hybrid DFT (HSE06) run on FeHgO (C2/m, no. 12) finished: N(E) within ~0.2 eV of EF = 0.272 states/eV per atom, spin polarization P close to the Fermi level = -28.02 %, largest on-site spin moment = 3.286 μ_B